Task: estimate the HSE result for dicopper tin trisulfide (Cu₂SnS₃) (space group Imm2) (ε_biax = +2% in the (001) plane, all other strains zero).
Answer: strain energy 7.036 meV per atom and mean in-plane normal stress in the tension-positive convention 2.669 GPa

Task: estimate the GGA-PBEsol result for AcCsSe₂ (space group P6₃/mmc) (biaxially strained by +1.6% in the (11-20) plane).
Answer: strain energy 3.384 meV per atom and mean in-plane normal stress in the tension-positive convention 0.901 GPa

Task: estimate the GGA-PBEsol result for rhombohedral Ba₂BiO₆Sb (biaxially strained by +1% in the (0001) plane).
Answer: strain energy 2.122 meV per atom and mean in-plane normal stress in the tension-positive convention 2.175 GPa

Task: estimate the r²SCAN result for AlGa₄In₂P₇ (space group Imm2) (+2% [100] uniaxial strain, lateral dimensions fixed).
Answer: strain energy 4.064 meV per atom and tension-positive uniaxial stress 2.937 GPa

Q: What does MS-B86bl give for B1 cadmium monosulfide (+0.5% strain applied along the [111] axis)?
A: The strain energy is 0.083 meV per atom and the tension-positive uniaxial stress is 0.457 GPa.

Q: What does GGA-PBEsol give for Ga₂Li₂S₃Se (space group C2) (shear strain of +6.75% between the [001] and [010] directions)?
A: The strain energy is 6.557 meV per atom and the shearing stress is 1.528 GPa.

Task: estimate the GGA-PBEsol result for kesterite copper zinc tin selenide (space group I-4) (ε_biax = +1% in the (100) plane, all other strains zero).
Answer: strain energy 1.964 meV per atom and mean in-plane normal stress in the tension-positive convention 1.359 GPa

Q: What does DFT-LDA give for B3 magnesium selenide (biaxially strained by +1.2% in the (001) plane)?
A: The strain energy is 0.874 meV per atom and the mean in-plane normal stress in the tension-positive convention is 0.475 GPa.

Q: What does r2SCAN+SOC give for sanmartinite (zinc tungsten oxide) (+2% strain applied along the [010] axis)?
A: The strain energy is 1.885 meV per atom and the tension-positive uniaxial stress is 2.703 GPa.

Task: estimate the vdW-DF2 result for spinel magnesium orthogermanate (-1.5% strain applied along the [001] axis).
Answer: strain energy 1.538 meV per atom and tension-positive uniaxial stress -2.945 GPa

Q: What does r²SCAN give for η-AuSn4 (space group Ccce) (+1.5% uniaxial strain along [100]) (remark: doubtful)?
A: The strain energy is 1.326 meV per atom.

Task: estimate the TM result for B3 beryllium telluride (biaxially strained by +1.5% in the (111) plane).
Answer: strain energy 4.353 meV per atom and mean in-plane normal stress in the tension-positive convention 2.071 GPa

Task: estimate the rVV10 result for Al₂SrTe₄ (space group I422) (biaxially strained by -2.25% in the (001) plane).
Answer: strain energy 5.953 meV per atom and mean in-plane normal stress in the tension-positive convention -1.301 GPa

Task: estimate the GFN1-xTB (tight binding) result for GeSi (space group P2₁) (-1% strain applied along the [100] axis).
Answer: strain energy 0.848 meV per atom and tension-positive uniaxial stress -1.281 GPa

Q: What does GGA-PBEsol give for O₃PtSr (space group Imma) (biaxially strained by -2% in the (100) plane)?
A: The strain energy is 10.03 meV per atom and the mean in-plane normal stress in the tension-positive convention is -6.627 GPa.

Task: estimate the r2SCAN+rVV10 result for Mg₃N₄SnSr (space group Cm) (biaxially strained by +0.75% in the (001) plane).
Answer: strain energy 0.853 meV per atom and mean in-plane normal stress in the tension-positive convention 1.274 GPa

Q: What does SevenNet-l3i5 (machine-learned potential) give for tin(IV) oxide (SnO₂) (space group Pbca) (biaxially strained by +1.5% in the (001) plane)?
A: The strain energy is 4.100 meV per atom and the mean in-plane normal stress in the tension-positive convention is 1.943 GPa.

Q: What does HSE give for InGaTe2 (space group I4/mcm) (-0.5% uniaxial strain along [100])?
A: The strain energy is 0.077 meV per atom and the tension-positive uniaxial stress is -0.161 GPa.

Q: What does DFT-LDA give for K2CaH3F (space group Immm) (+1% biaxial strain in the (001) plane)?
A: The strain energy is 0.860 meV per atom and the mean in-plane normal stress in the tension-positive convention is 0.766 GPa.

Task: estimate the r²SCAN result for Rb₂S₂Te (space group Cmc2₁) (biaxially strained by +2% in the (001) plane).
Answer: strain energy 3.189 meV per atom and mean in-plane normal stress in the tension-positive convention 0.746 GPa

Task: estimate the Stillinger-Weber (force field) result for 4H-ZnS (space group P63mc) (-0.5% uniaxial strain along [0001]).
Answer: strain energy 0.087 meV per atom and tension-positive uniaxial stress -0.354 GPa

Task: estimate the r²SCAN result for Pb₆SSe₅ (space group C2/m) (biaxially strained by -0.5% in the (100) plane).
Answer: strain energy 0.355 meV per atom and mean in-plane normal stress in the tension-positive convention -0.388 GPa

Q: What does LAK give for wurtzite magnesium telluride (space group P6₃mc) (-2% strain applied along the [11-20] axis)?
A: The strain energy is 1.830 meV per atom and the tension-positive uniaxial stress is -0.849 GPa.

Q: What does GFN1-xTB (tight binding) give for GeSiSn₂ (space group R3m) (biaxially strained by +3% in the (0001) plane)?
A: The strain energy is 15.26 meV per atom and the mean in-plane normal stress in the tension-positive convention is 3.033 GPa.